Within MS-B86bl, a sheet of Te2SeO7 [Pmn21] (1 layer) is found to have a valence band maximum below the vacuum level of 8.1 eV.
NdPtIn [P-62m] was studied in HSE06 hybrid DFT, where its net magnetization equals 1.1 Bohr magnetons per atom.
Within rev-vdW-DF2, Sc₂Pd₂Sn [P4/mbm, No. 127] (remark: doubtful: it includes the strain energy of another functional's geometry) is found to have a formation energy per atom of -0.9 eV per atom.
TmFe₄Cu₃O₁₂ [Im3̄, No. 204] was studied in r2SCAN meta-GGA (remark: doubtful), where its electronic density of states near the Fermi level (within about 0.4 eV) equals 0.422 states/eV per atom, its spin polarization around the Fermi energy equals -35.68 % and its maximum atom-resolved spin moment equals 3.329 Bohr magnetons.
Within PBEsol+SOC, a (001) film of MnSi2 (about 15 Å thick) is found to have an electronic density of states near the Fermi level (within about 0.2 eV) of 0.528 states/eV per atom, a maximum atom-resolved spin moment of 0.911 Bohr magnetons and a max. abs. orbital moment on a single atom of 0.001 Bohr magnetons.
Within PET-OMAD-S (machine-learned potential), Zn substituting for Ga (site 2 of 3) in La2IrPt3Ga4 [C222] (1 in 12) is found to have a ΔE_sub of 0.4 eV.
The (11-20) surface of Mo3MnAl2C2 [P3m1] (7.4 Å film) was studied in DFT (PBEsol), where its E_vac − E_F equals 4.1 eV.
Within r2SCAN meta-GGA, a v_Nb⁰ center (site 3 of 6) in TaNb₁₄Ir [Cmmm, No. 65] (32-atom simulation cell) is found to have an avg. 1NN radial relaxation around the defect (+ outward, − inward) of -0.048 angstrom and a maximum displacement of a host atom from its unrelaxed position of 0.136 angstrom.
Within r2SCAN meta-GGA, a Cr_Ga center in zincblende GaN (1-in-27 replacement) is found to have a total magnetization of the cell of 2.963 Bohr magnetons and a maximum atom-resolved spin moment of 2.440 Bohr magnetons.
A Ga_Ti⁰ center in Ti₃Ga [Pm3̄n, No. 223] (32-atom supercell, Ga-rich conditions) was studied in DFT (PBEsol), where its defect formation enthalpy ΔH_f equals -0.5 eV.
the (001) NiAl₁₂ surface [Im3̄, No. 204] (thickness t = 11.2 Å) was studied in HSE06 hybrid DFT, where its calculated electronic band gap equals 0.0 eV.
the (112̄0) PtPd₃ surface [P6̄m2, No. 187] (thickness t = 5.5 Å) was studied in r2SCAN meta-GGA, where its E_vac − E_F equals 5.2 eV.